the aqueous cleavage of the Si-Si bond of SiHF2-SiH3 (a cluster model of silicon) by HF2⁻, 3 further explicit waters, etchant at 1 mol/L, associative path by ωB97M-V/SMD//B3LYP-D4 (remark: this method missed its lab check; the change with temperature is unreliable) → free energy of activation ΔG_act (80 °C, max. rise from reactants or any prior minimum) 64.7 kJ mol⁻¹, log₁₀(k_TST/s⁻¹) per bond (80 °C, [etchant] = 1 M) 3.3